low quartz (silica), lithium–hafnium defect pair (Li_i–Hf_Si), charge 0, spin 1/2, about C2 symmetry, nucleus: Hf with 4 O at 1.94 to 2.05 Å, part of the defect and with the most spin | DFT-HSE06 (remark: hardly checked against measurements for such a metal; this charge is never the stable one; the orbital term is left out, and may be large; the isotropic part lacks core polarization) | hafnium-177 hyperfine interaction tensor eigenvalue closest to zero: 696 MHz | hafnium-177 hyperfine interaction tensor eigenvalue with the middle absolute value: 698 MHz | largest-magnitude principal value of the ¹⁷⁷Hf hyperfine tensor: 718 MHz
HfZrO4 [Pc], Al on Hf's site next to Ta on Hf's site, polar orthorhombic phase, Hf and Zr in alternate (001) planes, charge -1, spin 1/2, about C1 symmetry, nucleus: Hf with 7 O at 2.04 to 2.26 Å, 3.78 Å from the atom with the most spin | DFT-HSE06 (remark: hardly checked against measurements for such a metal; the isotropic part lacks core polarization) | hafnium-177 hyperfine interaction tensor eigenvalue closest to zero: 1.89 MHz | hafnium-177 hyperfine interaction tensor eigenvalue with the middle absolute value: 2.07 MHz | largest-magnitude principal value of the ¹⁷⁷Hf hyperfine tensor: 3.13 MHz
orthorhombic hafnium oxide (HfO2) [#29], zirconium–titanium defect pair (Zr_Hf–Ti_Hf), charge -2, spin 1, about C1 symmetry, nucleus: Hf with 7 O at 2.06 to 2.22 Å, 3.45 Å from the atom with the most spin | DFT-HSE06 (remark: hardly checked against measurements for such a metal; the electron may be partly the host's own; the isotropic part lacks core polarization) | hafnium-177 hyperfine interaction tensor eigenvalue closest to zero: 3.43 MHz | hafnium-177 hyperfine interaction tensor eigenvalue with the middle absolute value: 3.82 MHz | largest-magnitude principal value of the ¹⁷⁷Hf hyperfine tensor: 3.86 MHz